ScAuPd4 (F-43m) (on the lattice of ErAuPd4) was studied in GGA-PBEsol, where its mean nearest-neighbor separation equals 2.764 Å and its average of the 16 shortest interatomic distances from the Sc site equals 3.103 Å.

Within r²SCAN, trigonal V4Si2CN (P-3m1) is found to have a crystal density of 5.344 g/cc, a mean nearest-neighbor separation of 2.146 Å, a lattice parameter along the a axis of 2.933 Å, a unit-cell edge length c of 11.93 Å and an average of the 3 shortest interatomic distances from the V site of 2.017 Å.

Within HSE, triclinic PbCd2ZnSe4 (P1) is found to have a formation enthalpy of -0.66 eV/atom.

monoclinic C14H20CuF12N2O2 (P2/c) was studied in r²SCAN+D3(BJ)-ATM, where its magnetic moment per atom equals 0.02 μ_B/atom.